Calculated properties

When PdNiSn2 (P4mm) is calculated with revTPSS, the density of states within about 0.2 eV of the Fermi energy is 0.381 states/eV per atom and the ⟨v$_{F}$⟩ is 6.165 10⁵ m/s.